DFT results

crystal, symmetry, system, method, result
Ag₃In, "Cm, No. 8", -, GGA-PBEsol, density of states within about 0.4 eV of the Fermi energy 0.286 states/eV per atom
CuCrTiS4, Imma, +0.5% biaxial strain in the (100) plane, r²SCAN, density of states within about 0.4 eV of the Fermi energy 0.156 states/eV per atom; electron spin polarization in an energy window around EF 20.62 %; maximum site-projected spin moment 2.986 μB; strain energy Es 0.428 meV atom⁻¹; half-trace of the in-plane stress tensor (compression negative) 0.899 GPa